Simulation summary

Gd-doped zinc-blende Al0.75Sc0.25N (2.08% of cations replaced), stress-free, one quasi-random Al35Sc12GdN48 cell by DFT-LDA (remark: not checked against measurements) → energy referenced to the wurtzite polymorph 104.2 meV per formula unit
monoclinic hafnium dioxide (P21/c, monoclinic), Al_Hf–N_O complex, charge +3, spin 1/2, on the O site with 3 Hf at a mean 2.08 Å, about C1 symmetry, nucleus: O with 1 N at 1.35 Å and 2 Hf at 2.16 to 2.29 Å, 1.35 Å from the atom with the most spin by PBEsol on HSE06 geometries → isotropic part of the ¹⁷O hyperfine tensor -6.31 MHz, electron–nuclear dipolar coupling constant T for ¹⁷O (A∥ = A_iso + 2T) -20.5 MHz, ¹⁷O CQ -11.8 MHz, ∫(ρ↑ − ρ↓) dV over the atom's Voronoi cell 0.120 electrons
the reaction Mo(N(CH3)2)* → Mo(CH3NCH2)* + H* on Mo(110) by optB88-vdW//rev-vdW-DF2 (remark: this method puts whole depositions too far uphill) → reaction energy E_rxn, non-interacting separate adsorbates -0.63 eV
HZO (Pc, monoclinic), C_O–Sr_Hf complex, polar orthorhombic phase, Hf and Zr in alternate (001) planes, charge +4, at a 3-fold site of O, C1 symmetry, local vibrational mode: the highest of 5, mainly a stretch of O-C by r2SCAN meta-GGA (remark: its lab check passed, but had no case like this; the structure changed as it relaxed) → harm. freq. 1544 1/cm, harmonic vibrational wavenumber after ¹²C → ¹³C isotopic substitution of the defect's C 1500 1/cm, harmonic LVM frequency with one ¹⁶O located 1.27 Å from the defect C replaced by ¹⁸O 1527 1/cm
AlZr3N (Cmcm, orthorhombic), r2SCAN structure, axes a < c < b by HSE06 hybrid DFT → Fermi velocity averaged over the Fermi surface 5.45 ×10⁵ m/s
a-InGaZnO4, Zn atom (bonded to 4 O; 3.92 Å from the defect) at an O vacancy (charge 0; the missing O was bonded to 1 In and 3 Zn; nearest metals In at 1.6 Å, Zn at 1.8 Å, Zn at 2.2 Å, Zn at 2.6 Å and In at 3.2 Å) by r2SCAN meta-GGA (remark: such values missed their lab check; a learned potential made the glass) → ⁶⁷Zn quadrupolar coupling constant C_Q 24.5 MHz, electric-field-gradient (EFG) asymmetry η 0.06
CuCl2 (001) surface, reaction Cu* + 2 Cl* + NMe3(g) → Cu vacancy + CuCl2(NMe3)(g) at a top Cu atom (originally bonded to 4 Cl), 1.67 nm² cell by r2SCAN+rVV10 (remark: not checked against measurements; a lower magnetic state may exist) → energy of the overall reaction per atom removed 1.99 eV
CCHCHC(C)CHC adsorbed on Rh(211) by optB88-vdW//rev-vdW-DF2 (remark: the same calculation in rev-vdW-DF2 missed its lab check) → formation energy ΔEf with respect to gaseous CH4 and H2 7.11 eV
amorphous In-Ga oxide (In:Ga = 1:2), Ga atom (bonded to 4 O; to 5 O without the defect; 3.85 Å from the defect) at an O vacancy holding two H (charge 0; as two H on metals; the missing O was bonded to 1 In and 2 Ga; nearest metals Ga at 1.9 Å, In at 2.4 Å, In at 3.1 Å, Ga at 3.3 Å and Ga at 3.4 Å) by HSE06 on r2SCAN geometries (remark: such values missed their lab check; a learned potential made the glass; includes a lasting rearrangement of the glass) → ⁷¹Ga quadrupolar coupling constant C_Q -24.4 MHz
As dangling bond (backed by two Ga) with added Cl near the interface of Al2O3 on As-terminated GaAs(001), 0.7 Å into the GaAs from interface 1, the upper As-terminated (001) face of GaAs against Al2O3 by HISS (remark: one site in one model; the site was built around H, so may be tight; a lower structure may be missing; the passivant doesn't stay bonded at the defect; the defect moves or rebonds away from this site; not checked against measurements) → reaction energy ΔE of passivation by atom exchange with Cl2 molecules, for a Fermi level in the middle of the GaAs band gap (ΔE < 0 if exothermic) -2.31 eV, passivation reaction energy (negative if exothermic) from HCl, releasing 1/2 H2 (Fermi level at mid-gap of GaAs) -1.30 eV
N on O's site in amorphous In-Zn oxide (In:Zn = 1:1), charge +1, as N bonded to an O, with O bonded to In at 2.14 Å, In at 2.60 Å, and N bonded to Zn at 2.02 Å, Zn at 2.08 Å, In at 2.14 Å by r2SCAN meta-GGA (remark: a learned potential made the glass) → R_O-N 1.564 angstrom, highest defect-mode frequency in the harmonic, fixed-host approximation 668 1/cm, Bader effective charge of that O -0.91 e, Bader effective charge of that N -0.89 e
gas-phase dissociation AlH2(OiPr) → AlH2 + OiPr by PBE0-D3(BJ)//ωB97X-D3(BJ) (remark: not checked against measurements) → D_0 4.72 eV
a Si dangling bond (backed by two Si and one Ge) near the interface of HfO2/SiO2 on Si0.5Ge0.5(001) strained to Si, 0.6 Å into the Si0.5Ge0.5 from interface 1, the upper (001) face of Si0.5Ge0.5 against SiO2 by HSE06 hybrid DFT (remark: one site in one model; this method failed its lab check on Si and SiC) → (0/-1) charge transition level above the VBM of Si0.5Ge0.5 0.30 eV
the gas-phase reaction WOBr3 → WBr3 + O by r2SCAN-D4//PBE0-D3(BJ) (remark: not checked against measurements) → reaction enthalpy at 298 K 694.6 kJ mol⁻¹
gas-phase dissociation Hf(CF3)(OMe)3⁻ → Hf(CF3)(OMe)2⁻ + OCH3 by ωB97M-V//ωB97X-D3(BJ) (remark: not checked against measurements; the ion is at best metastable; a dipole-bound anion wouldn't show in this basis) → E_diss at 0 K 4.64 eV
alpha-aluminium oxide, F_O center, charge -1, F relaxed off the site, like an interstitial beside a vacancy by r2SCAN meta-GGA → interatomic distance between F and the closest of the aluminum atoms neighboring it or its unrelaxed position 1.74 angstrom, longitudinal spring constant between fluorine and its nearest aluminum atom among the neighbors of its relaxed and initial positions 14.1 eV/Å², 2nd shortest F–Al distance, counting neighbors of F and of its unrelaxed position 1.91 angstrom, F–Al stretching force constant for the 2nd nearest Al atom among the neighbors of F and of its initial site 3.2 eV/Å², interatomic distance between F and the closest of the oxygen atoms neighboring it or its unrelaxed position 2.22 angstrom, longitudinal spring constant between fluorine and its nearest oxygen atom among the neighbors of its relaxed and initial positions 8.2 eV/Å²
AlAu (P21/m, monoclinic), V_Al center, the 2e Al site whose nearest neighbor is Au at 2.61 Å, cell with β = 92° by RPBE + dilute-defect thermodynamics (remark: not checked against measurements) → effective defect formation energy in the stoichiometric compound at low temperature 0.77 eV
step Ni(CH3NC(CH3)NCH2)* → Ni* + CH3NC(CH3)NCH2* on the (111) face of NiSi, Ni/Si-terminated by RPBE//rev-vdW-DF2 (remark: the saddle has no imaginary mode on a rigid slab) → transition-state energy relative to the adsorbed reactant 1.14 eV
AlIr (Pm-3m, cubic), V_Al center by DFT (PBEsol) (remark: the same calculation in r2SCAN missed its lab check on diffusion in compounds) → activation energy for migration 2.44 eV
the aqueous reaction H2O + Ge(OH)(GeH3)2(SiH3) → Ge(OH)2(GeH3)2 + SiH4, undissociated molecules at 1 mol/L in pure water, no explicit solvent by r2SCAN-D4/SMD//B3LYP-D4 (remark: checked against only a few measurements) → G(products) − G(reactants) at 25 °C -25.1 kJ mol⁻¹
germanium, Sr_Ge center by HSE06 hybrid DFT (remark: an unsure finite-size correction; not converged with the cell's size; a charge may not be stable; unreliable, as a larger cell changes the relaxation energy greatly; this method missed its lab check on levels) → mean phonon energy ħω for electron capture at q = -1 15 meV
clean Ag(111), ordered monolayer of the thiol C8H18S (R-SH → RS* + ½ H2, R = octyl), 5.56 molecules per nm², 2 per cell by rev-vdW-DF2 (remark: not checked against measurements) → bare-surface work function Φ0 4.77 eV
gas-phase electron-impact dissociative ionization VBr + e⁻ → V⁺ + Br + 2e⁻ by ωB97M-V//ωB97X-D3(BJ) (remark: not checked against measurements; includes a large, rough spin-orbit shift) → Eth (thermochemical, 0 K) 10.22 eV
C₃≡Si• centre near the nitrided SiO2/4H-SiC interfaces on the polar faces, 0.7 Å into the 4H-SiC from interface 1, the Si face, (0001), of 4H-SiC against nitrided SiO2, total charge 0, reaction: Si• + HF → Si-F + H by LC-ωPBE (remark: one path at one site in one model; the products have a lower arrangement; not checked against measurements) → EFS relative to neutral DB + HF(g) 0.05 eV